{"compound": "orthorhombic Ag5Cu", "space_group": "Pmmm", "method": "DFT-LDA", "density of states within about 0.2 eV of the Fermi energy [states/eV per atom]": 0.270}
{"compound": "hexagonal Zr3Ta3SiAs2", "space_group": "P-62m", "method": "DFT (PBEsol)", "density of states within about 0.2 eV of the Fermi energy [states/eV per atom]": 1.081}